First-principles data

crystal; case; functional; remark; Ga 1s XPS binding energy shift (initial-state approximation) referenced to the mean of all Ga sites in the defect-free film [eV]; ΔEB(Ga 1s, initial state) with respect to the same site in the defect-free cell [eV]
low-density non-crystalline InGaZnO4 (mass density 4.75 g/cm³); "Ga atom (bonded to 4 O; 3.86 Å from the defect) at an O vacancy (charge 0; the missing O was bonded to 1 In, 1 Ga and 1 Zn; nearest metals In at 1.5 Å, Zn at 1.7 Å, Ga at 2.7 Å, Zn at 2.9 Å and Zn at 3.5 Å)"; DFT-r2SCAN; "not checked against measurements; a learned potential made the glass; includes a lasting rearrangement of the glass; with the core hole its sign may differ"; -0.38; -0.17